Calculated properties

With r²SCAN+rVV10 with HSE06 band edges, we obtain for orthorhombic AlTaO4(010)/trirutile MgSb2O6(100) a valence band lineup (AlTaO4 measured from MgSb2O6) of 0.82 eV and a conduction band lineup (AlTaO4 measured from MgSb2O6) of 2.53 eV.

Calculations on YSe3 in bilayer form with r²SCAN+rVV10 (remark: this method failed a lab check: work of separation) yield a W_sep of 0.368 J/m².

With r²SCAN+rVV10 with HSE06 band edges, we obtain for tetragonal AgInSe2(103)/chalcopyrite MgGeAs2(100) a valence band lineup (AgInSe2 measured from MgGeAs2) of -0.26 eV and a conduction band lineup (AgInSe2 measured from MgGeAs2) of -0.89 eV.

Calculations on the Pd3Ni/ZrO2 interface with r²SCAN (remark: a learned potential made the glass; this method failed a lab check: effective work function on HfO₂) yield an effective work function of 4.842 eV.